Calculated properties

Calculations on Ag3CrO4F [P-43m] with DFT-r2SCAN yield a r2SCAN gap without SOC of 1.45 eV. With DFT-r2SCAN, we obtain for C10H19Cl2N5O2 [P2_1] a r2SCAN gap without SOC of 4.86 eV.